Computed values

At the PBEsol at r²SCAN's lattice level, a N atom occupying an As lattice site paired with an As vacancy (N_As–V_As) in gallium arsenide (GaAs) (charge +3, Cs symmetry, local vibrational mode: the 3rd highest of 3) shows a harmonic frequency calculated in the 64-atom host supercell with one k-point of 388 1/cm.
At the rev-vdW-DF2 level, the band of the rock of CH2 bonded to C and Si (mixed with the Si-C stretch of CH2 bonded to C and Si; the lower in wavenumber of 2 such; one mode per cell) at the reacting site after the step O-H* + Si(nPr)Cl3 → O-Si(nPr)Cl2* + HCl on hydroxylated α-Al2O3(0001) (15.3 bridging OH/nm²) (1.4 nm² cell) (remark: such values missed their lab check in r2SCAN+rVV10; the product may have lower forms) shows an ω_harm of 724 1/cm.
At the rev-vdW-DF2 level, the band of the bend of OH bonded to Si (mixed with the Si-O stretch of OH bonded to Si; motion of the slab's own bonds; 2 modes per cell) at the reacting site before the step Ru(chd)(CO)3 → Ru(chd)(CO)2* + CO (chd = 1,3-cyclohexadiene) on hydroxylated α-cristobalite SiO2(101) (single silanols, 4.9 OH/nm²) (1.6 nm² cell) (remark: such values missed their lab check in r2SCAN+rVV10) shows a harmonic freq. (intensity-weighted avg.) of 975 1/cm.
At the r²SCAN+rVV10 level, the band of the symmetric C-H stretch of CH3 bonded to Si (3 modes per cell) at the reacting site after the step O-H* + SiMe3(NMe2) → O-SiMe3* + HNMe2 on (OH + H)/AlN(10-10) at full coverage (one OH atop each surface Al, one H atop each surface N) (0.9 nm² cell) (remark: the product may have lower forms) shows a harmonic freq. (intensity-weighted avg.) of 3002 1/cm, a 0→1 transition wavenumber (Morse oscillator estimate) of 2874 1/cm and a harmonic freq. (deuterated, H → D) of 2157 1/cm.
According to r²SCAN+rVV10, the band of the C-C stretch of CH2 bonded to C and Si (mixed with the rock of CH3 bonded to C; C-C stretch of CH3 bonded to C; the lower in wavenumber of 2 such; one mode per cell) at the reacting site after the step N-H* + Si(nPr)Cl3 → N-Si(nPr)Cl2* + HCl on β-Si3N4(0001) functionalized with NH2 at 6.0/nm² and NH at 6.0/nm² (1.5 nm² cell) (remark: such values missed their lab check in r2SCAN+rVV10; the product may have lower forms) has an ω_harm of 904 1/cm and a harmonic freq. (deuterated, H → D) of 715 1/cm.
At the HSE06 at r²SCAN's lattice level, a Si atom occupying an In lattice site paired with an In vacancy (Si_In–V_In) in CuAu-I ordered InGaAs2 (In and Ga in alternate (001) planes (the real alloy is mostly random), charge -2, Cs symmetry, local vibrational mode: the 2nd highest of 3) shows a harmonic frequency calculated in the 64-atom host supercell with one k-point of 353 1/cm.
At the r²SCAN+rVV10 level, the band of the antisymmetric Si-C stretch of CH3 bonded to Mo and Si (one mode per cell) at the reacting site after the step SiMe3(NMe2) → SiMe3* + NMe2* on bare (110)-oriented Mo (1.1 nm² cell) (remark: such values missed their lab check in r2SCAN+rVV10; the product may have lower forms) shows an ω_harm of 640 1/cm.
According to r²SCAN+rVV10, a loss peak (mostly the O-H stretch of OH bonded to two Hf) in the infrared difference spectrum (after less before, reacting groups only, field normal to the surface, 20 cm-1 line width) of the step O-H* + MoO2Cl2 → O-MoO2Cl* + HCl on amorphous HfO2 with 6.7 OH per nm² (1.2 nm² cell) (remark: such values missed their lab check in r2SCAN+rVV10; one small patch, and a learned potential made the glass; the product may have lower forms) has an ω_harm of 3817 1/cm.
According to RPBE at r²SCAN's lattice, a B atom occupying a Si lattice site paired with a Mg atom occupying a Si lattice site (B_Si–Mg_Si) in 4H-silicon carbide (4H polytype, charge 0, C1 symmetry, local vibrational mode: the 2nd highest of 3, in a phonon gap) (remark: its lab check passed, but had no case like this; the ground state's spin is unsure) has a harmonic vibrational wavenumber of 694 1/cm.
According to PBEsol at r²SCAN's lattice, a Ga atom occupying a Zr lattice site paired with a N atom occupying an O lattice site (Ga_Zr–N_O) in baddeleyite (zirconia) (charge +3, at a 3-fold site of O, C1 symmetry, local vibrational mode: the 2nd highest of 2, mainly a stretch of O-N) (remark: its lab check passed, but had no case like this) has a harmonic vibrational wavenumber of 999 1/cm.
According to PBEsol, the band of the skeletal bend at Si bonded to Cl, two O and Si (mixed with the symmetric Si-Cl stretch of Cl bonded to Si; one mode per cell) at the reacting site after the step O-Si(SiCl3)Cl2* + H2O → O-Si(SiCl3)Cl(OH)* + HCl (earlier: Si2Cl6 binds at O-H and loses Cl as HCl; SiCl3 = trichlorosilyl) on amorphous InGaZnO4 with a surface OH density of 6.9 nm⁻² (1.2 nm² cell) (remark: such values missed their lab check in r2SCAN+rVV10; one small patch, and a learned potential made the glass; another conformer than in r2SCAN+rVV10; the product may have lower forms) has an ω_harm of 418 1/cm.
According to PBEsol at r²SCAN's lattice, Li in an interstitial position (Li_i) in monoclinic gallium oxide (charge +1, Cs symmetry, local vibrational mode: the only one, mainly a stretch of O-Li) (remark: its lab check passed, but had no case like this) has a harmonic vibrational wavenumber of 843 1/cm.
According to r2SCAN, a Si atom occupying a Zn lattice site paired with a Sn atom occupying a Zn lattice site (Si_Zn–Sn_Zn) in zinc oxide (ZnO) (charge +2, Cs symmetry, local vibrational mode: the highest of 6, mainly a stretch of O-Si) (remark: its lab check passed, but had no case like this) has a harmonic vibrational wavenumber of 903 1/cm, a harmonic vibrational frequency with silicon-30 substituted for the defect's silicon-28 atom of 892 1/cm and a harmonic wavenumber after ¹⁶O → ¹⁸O isotopic substitution of one oxygen atom 1.62 Å from the defect's silicon of 873 1/cm.
At the PBEsol level, the band of the symmetric Ti-Cl stretch of Cl bonded to Ru and Ti (mixed with the Ti-Cl stretch of Cl bonded to two Ru and Ti; Ru-Ti stretch of Ti bonded to three Cl and Ru; one mode per cell) at the reacting site after the step TiCl4 → TiCl3* + Cl* on bare (0001)-oriented Ru (1.0 nm² cell) (remark: such values missed their lab check in r2SCAN+rVV10; the product may have lower forms) shows an ω_harm of 328 1/cm.
According to rev-vdW-DF2, the band of the wag of AsH2 bonded to Si (mixed with the antisymmetric Si-C stretch of CH bonded to three Si; skeletal bend at CH bonded to three Si; one mode per cell) at the reacting site after the step AsH3(g) → AsH2* + H* (at the two atoms of one dimer (bare Si and bare C)) on clean Si(001)-(2×1) surface (2.4 nm² cell) (remark: the product may have lower forms; less sure, as it couples to atoms that were held) has an ω_harm of 568 1/cm.
According to HSE06 at r²SCAN's lattice, As on Te's site next to P on Te's site in zinc-blende CdTe (space group F-43m) (charge +1, Cs symmetry, local vibrational mode: the 3rd highest of 4) has a harmonic frequency calculated in the 64-atom host supercell with one k-point of 261 1/cm.
According to HSE06 at r²SCAN's lattice, a Ga atom occupying a Hf lattice site paired with a Si atom occupying a Hf lattice site (Ga_Hf–Si_Hf) in HZO (HfZrO4) (space group Pc) (polar orthorhombic phase, Hf and Zr in alternate (001) planes, charge -1, C1 symmetry, local vibrational mode: the highest of 3, mainly a stretch of O-Si) (remark: its lab check passed, but had no case like this) has a harmonic vibrational wavenumber of 916 1/cm.
According to r2SCAN, a Si atom occupying an Al lattice site paired with H in an interstitial position (Si_Al–H_i) in rhombohedral perovskite lanthanum aluminate (charge 0, C1 symmetry, local vibrational mode: the 3rd highest of 3) (remark: may depend on the cell's size and k-points) has a harmonic vibrational wavenumber of 1223 1/cm, a harmonic vibrational frequency of the deuterated defect (H → D) of 908 1/cm and a harmonic wavenumber after ¹⁶O → ¹⁸O isotopic substitution of one oxygen atom 1.73 Å from the defect's silicon of 1220 1/cm.
At the r2SCAN level, C on S's site next to N on S's site in 2H-MoS2 (space group P63/mmc) (2H polytype, at the measured lattice, charge -1, C3v symmetry, local vibrational mode: the 3rd highest of 4, 2-fold degenerate) shows a harmonic vibrational wavenumber of 642 1/cm, a harmonic vibrational wavenumber (fewer displacements, as in the comparison of functionals) of 644 1/cm and a harmonic wavenumber after ¹⁴N → ¹⁵N isotopic substitution at the defect N atom of 622 1/cm.
At the PBEsol at r²SCAN's lattice level, a La atom occupying a Ca lattice site paired with H in an interstitial position (La_Ca–H_i) in fluorite calcium fluoride (charge 0, C4v symmetry, local vibrational mode: the highest of 2, mainly a stretch of La-H) shows a harmonic vibrational wavenumber of 1057 1/cm.
According to rev-vdW-DF2, the band of the antisymmetric Ti-O stretch of O bonded to three Ti (16 modes per cell) on TiN(111), with a full layer of O in the places of the next N, and H on one O in three (0.9 nm² cell) (remark: such values missed their lab check in r2SCAN+rVV10; an idealized termination) has a harmonic freq. (intensity-weighted avg.) of 407 1/cm.
According to rev-vdW-DF2, the band of the antisymmetric deformation of CH3 bonded to N (the lower in wavenumber of 2 such; 2 modes per cell) at the reacting site after the step SiMe3(NMe2) → SiMe3* + NMe2* on bare (111)-oriented Rh (1.0 nm² cell) (remark: such values missed their lab check in r2SCAN+rVV10; the product may have lower forms) has a harmonic freq. (intensity-weighted avg.) of 1354 1/cm.